formula  space group  system  method  remark  energy of substitution [eV]
SiGe7  P-43m, No. 215  point defect Al(Ge) (next to 4 Ge), on 1 of 56 sublattice sites  PET-OMat-S (machine-learned potential)  -  0.20
Mo2S3Te  P3m1  Se substituting for Te, 1 in 4  SevenNet-l3i5+D3(BJ) (machine-learned potential)  -  -0.99
δ-TiN  -  point defect In(Ti), on 1 of 16 sublattice sites  DFT-LDA  doubtful: it includes the strain energy of another functional's geometry  6.27
gray As  R-3m, No. 166  point defect Bi(As), on 1 of 32 sublattice sites  DFT (PBEsol)  -  0.34
pyrite-type RhTe2  -  point defect As(Te), on 1 of 16 sublattice sites  r2SCAN meta-GGA  -  -0.10
NbRuAl2  I-4m2  Cu substituting for Ru, 1 in 8  DFT (PBEsol)  -  1.10
MgSb2O6  P42/mnm  F substituting for O (site 1 of 2), 1 in 24  SevenNet-0 (machine-learned potential)  -  -0.40
Ge3SSeTe  Cm, No. 8  point defect P(Se), on 1 of 4 sublattice sites  DFT (PBE)  -  0.90
SnZrHfSe6  P3m1, No. 156  point defect Bi(Se) (site 6 of 6), on 1 of 24 sublattice sites  PET-OMat-S+D3(BJ) (machine-learned potential)  -  2.69
SnSiGe2  P3m1, No. 156  point defect Sb(Sn), on 1 of 9 sublattice sites  DFT-LDA  doubtful  0.40
Al4P2AsSb  R3m, No. 160  point defect Si(Sb), on 1 of 4 sublattice sites  DFT-LDA  doubtful: it includes the strain energy of another functional's geometry  0.52
SiC7  P-42m, No. 111  point defect H(C) (site 1 of 3), biaxial ε∥ = +0.8% on (001), doping level 1/28  PET-OMat-S (machine-learned potential)  -  0.31